Simulation summary

According to transition-state theory on optB88-vdW//r²SCAN+rVV10, the reaction O-H* + MoO2Cl2 → O-MoO2Cl* + HCl at a full inhibitor layer of ethanol (bound by EtOH + OH* → C2H5O* + H2O; 4.1 per nm²), less one molecule per cell, on amorphous TiO2 with 4.1 OH per nm² (1.46 nm² cell, gas at 10 Pa) (remark: not checked against measurements; from a constrained structure, not a true saddle; one patch of a glass that a learned potential made; the products lie above the transition state; with estimated vibrations) has a log10 of net reaction events per site per second at 250 °C, disregarding competing reactions of 0.1, a log10 of net reaction events per site per second at 400 °C, disregarding competing reactions of 0.6 and a log10 of net reaction events per site per second at 550 °C, disregarding competing reactions of 0.7.
At the transition-state theory on optB88-vdW//r²SCAN+rVV10 level, the reaction Hf(NEtMe)4 → C12H31HfN4* + H* (by C-H scission; Hf(NEtMe)4 = tetrakis(ethylmethylamido)hafnium) at a full inhibitor layer of ethanol (bound by EtOH → C2H5O* + ½ H2; 6.7 per nm²) on bare W(110) surface (1.48 nm² slab cell, gas phase at 10 Pa) (remark: not checked against measurements; an unconfirmed saddle; assumes that the H is carried off; the inhibitors move aside, over an unknown barrier; with estimated vibrations) shows a log10 of net reaction events per site per second at 150 °C, disregarding competing reactions of -26.1, a log10 of net reaction events per site per second at 250 °C, disregarding competing reactions of -22.5 and a log10 of net reaction events per site per second at 350 °C, disregarding competing reactions of -20.0.
At the transition-state theory on rev-vdW-DF2//r²SCAN+rVV10 level, the reaction Mo(C6H6)2 → Mo(C6H6)* + C6H6 at a full inhibitor layer of bis(dimethylamino)dimethylsilane (bound by SiMe2(NMe2)2 + H* → SiC4H12N* + C2H7N; 1.8 per nm²), less one molecule per cell, on amorphous Al₂O₃ with 7.2×10¹⁴ OH/cm² (1.11 nm² slab cell, gas phase at 10 Pa) (remark: not checked against measurements; a structure isn't fully relaxed; from a constrained structure, not a true saddle; one patch of a glass that a learned potential made; the slab has a lower form; the true top may be higher; with estimated vibrations) shows a log10 of net reaction events per site per second at 150 °C, disregarding competing reactions of -18.5, a log10 of net reaction events per site per second at 250 °C, disregarding competing reactions of -14.3 and a log10 of net reaction events per site per second at 350 °C, disregarding competing reactions of -11.5.
According to transition-state theory on rev-vdW-DF2//r²SCAN+rVV10, the reaction Ru(dmbd)(CO)2* + H2 → Ru(dmbd)(CO)2(H2) (which leaves the surface) on β-Si3N4(0001) with 6.0 OH and 6.0 NH per nm², carrying the product of Ru(dmbd)(CO)3 → Ru(dmbd)(CO)2* + CO (1.50 nm² slab cell, gas phase at 10 Pa) (remark: not checked against measurements; the saddle may be that of another motion; the slab has a lower form) has a log10 of net reaction events per site per second at 150 °C, disregarding competing reactions of -0.5, a log10 of net reaction events per site per second at 250 °C, disregarding competing reactions of 0.4, a log10 of net reaction events per site per second at 350 °C, disregarding competing reactions of 1.1 and a log10 of net reaction events per site per second at 450 °C, disregarding competing reactions of 1.6.
At the transition-state theory on rev-vdW-DF2//r²SCAN+rVV10 level, the reaction [C5H6O2]H* + HfCp(NMe2)3 → [C5H6O2]Hf(C5H5)(NMe2)2* + HNMe2 (HfCp(NMe2)3 = (cyclopentadienyl)tris(dimethylamido)hafnium) at a full inhibitor layer of acetylacetone (enol) (bound by Hacac → C5H7O2* + ½ H2; 2.5 per nm²), less one molecule per cell, on bare Ru(0001) (1.57 nm² cell, gas at 10 Pa) (remark: not checked against measurements; with estimated vibrations) shows a log10 of net reaction events per site per second at 150 °C, disregarding competing reactions of 2.1, a log10 of net reaction events per site per second at 250 °C, disregarding competing reactions of 0.3 and a log10 of net reaction events per site per second at 350 °C, disregarding competing reactions of -0.8.
At the transition-state theory on r²SCAN+rVV10 level, the reaction O-H* + AlMe2(OiPr) → O-AlMe2* + iPrOH (AlMe2(OiPr) = isopropoxodimethylaluminium) on SiOCH, modeled as methylated amorphous SiO₂ with 2.8 Si-CH₃ and 1.4 OH per nm² (1.45 nm² slab cell, gas phase at 10 Pa) (remark: this method missed its lab check on sticking probabilities; an upper limit; no saddle was found; one patch of a glass that a learned potential made; the slab may have a lower form) shows a log10 of net reaction events per site per second at 150 °C, disregarding competing reactions of 4.4, a log10 of net reaction events per site per second at 250 °C, disregarding competing reactions of 4.3, a log10 of net reaction events per site per second at 350 °C, disregarding competing reactions of 4.3 and a log10 of net reaction events per site per second at 450 °C, disregarding competing reactions of 4.3.
According to transition-state theory on r²SCAN+rVV10, the reaction MoCl5 → MoCl4* + Cl* at a full inhibitor layer of pyridine (bound by pyridine → C5H4N* + ½ H2; 4.5 per nm²) on clean TiN(100) (1.78 nm² slab cell, gas phase at 10 Pa) (remark: not checked against measurements; each molecule is taken to wait as the bound ion; from a constrained structure, not a true saddle; its electronic state is in doubt; the adsorbed precursor is ionized, so this holds only at about one per cell; the product can fall back, so it assumes a further step that takes 1 s; the top may be a constrained point on the way into the layer; with estimated vibrations) has a log10 of net reaction events per site per second at 250 °C, disregarding competing reactions of 2.7, a log10 of net reaction events per site per second at 400 °C, disregarding competing reactions of 1.7 and a log10 of net reaction events per site per second at 550 °C, disregarding competing reactions of 1.1.
At the transition-state theory on r²SCAN+rVV10 level, the reaction Hf(NEtMe)4 → Hf(NEtMe)3* + NEtMe* (Hf(NEtMe)4 = tetrakis(ethylmethylamido)hafnium) at a full inhibitor layer of acetylacetone (enol) (bound by Hacac → C5H7O2* + ½ H2; 2.7 per nm²) on bare Cu(111) (1.48 nm² cell, gas at 10 Pa) (remark: not checked against measurements; a product has no bond to the surface, and might desorb; from a constrained structure, not a true saddle; includes a rearrangement of the surface; the inhibitors move aside, over an unknown barrier; the top may be a constrained point on the way into the layer; with estimated vibrations) shows a log10 of net reaction events per site per second at 150 °C, disregarding competing reactions of -2.2, a log10 of net reaction events per site per second at 250 °C, disregarding competing reactions of -2.6 and a log10 of net reaction events per site per second at 350 °C, disregarding competing reactions of -3.2.
At the transition-state theory on optB88-vdW//r²SCAN+rVV10 level, the reaction O-H* + HfCp(NMe2)3 → O-Hf(C5H5)(NMe2)2* + HNMe2 (HfCp(NMe2)3 = (cyclopentadienyl)tris(dimethylamido)hafnium) at a full inhibitor layer of 3-hexyne (bound by hexyne + H* → C6H11*; 2.5 per nm²) on amorphous HfO₂ with 6.7×10¹⁴ OH/cm² (1.19 nm² slab cell, gas phase at 10 Pa) (remark: not checked against measurements; a surface atom is drawn up, over an unknown barrier; an unconfirmed saddle; one patch of a glass that a learned potential made; with estimated vibrations) shows a log10 of net reaction events per site per second at 150 °C, disregarding competing reactions of -20.3, a log10 of net reaction events per site per second at 250 °C, disregarding competing reactions of -17.8 and a log10 of net reaction events per site per second at 350 °C, disregarding competing reactions of -16.1.
According to transition-state theory on r²SCAN+rVV10, the reaction O-[C6H11]* + Ru(EtCp)2 → O-Ru(EtCp)* + [C6H11]EtCp* (Ru(EtCp)2 = bis(ethylcyclopentadienyl)ruthenium) at a full inhibitor layer of 3-hexyne (bound by hexyne + H* → C6H11*; 3.0 per nm²) on hydroxylated (-111) surface of monoclinic ZrO₂, with 4.5 bridging OH groups per nm² (1.33 nm² slab cell, gas phase at 10 Pa) (remark: not checked against measurements; from a constrained structure, not a true saddle; the final products' energy is unknown; with estimated vibrations) has a log10 of net reaction events per site per second at 150 °C, disregarding competing reactions of -91.4, a log10 of net reaction events per site per second at 250 °C, disregarding competing reactions of -74.3 and a log10 of net reaction events per site per second at 350 °C, disregarding competing reactions of -62.7.
At the transition-state theory on rev-vdW-DF2//r²SCAN+rVV10 level, the reaction O-H* + Ru(EtCp)2 → O-Ru(EtCp)* + EtCpH (Ru(EtCp)2 = bis(ethylcyclopentadienyl)ruthenium) at a full inhibitor layer of acetylacetone (enol) (bound by Hacac + OH* → C5H7O2* + H2O; 3.1 per nm²) on amorphous Ta2O5 with 4.7 OH per nm² (1.27 nm² cell, gas at 10 Pa) (remark: not checked against measurements; crowded by its periodic images; no saddle was found; one patch of a glass that a learned potential made; the products lie above the transition state; the slab has a lower form; with estimated vibrations) shows a log10 of net reaction events per site per second at 150 °C, disregarding competing reactions of -16.2, a log10 of net reaction events per site per second at 250 °C, disregarding competing reactions of -13.5 and a log10 of net reaction events per site per second at 350 °C, disregarding competing reactions of -11.6.
According to transition-state theory on r²SCAN+rVV10, the reaction hexyne → C6H9* + H* (by C-H scission; hexyne = 3-hexyne) on bare Mo(110) (1.12 nm² cell, gas at 10 Pa) (remark: this method missed its lab check on sticking probabilities; assumes that the H is carried off) has a log10 of net reaction events per site per second at 150 °C, disregarding competing reactions of 4.5, a log10 of net reaction events per site per second at 250 °C, disregarding competing reactions of 4.4, a log10 of net reaction events per site per second at 350 °C, disregarding competing reactions of 4.4 and a log10 of net reaction events per site per second at 450 °C, disregarding competing reactions of 4.3.
According to transition-state theory on ωB97M-V//r²SCAN+rVV10, the reaction Cl* + B2H6 → H* + B2H5Cl on Si0.5Ge0.5(100)-(2×1), with one Cl on each dimer atom (1.22 nm² cell, gas at 10 Pa) (remark: r2SCAN+rVV10 missed its lab check on sticking probabilities; a lower path may exist; one random arrangement of the alloy) has a log10 of net reaction events per site per second at 150 °C, disregarding competing reactions of -19.0, a log10 of net reaction events per site per second at 250 °C, disregarding competing reactions of -15.1, a log10 of net reaction events per site per second at 350 °C, disregarding competing reactions of -12.4 and a log10 of net reaction events per site per second at 450 °C, disregarding competing reactions of -10.5.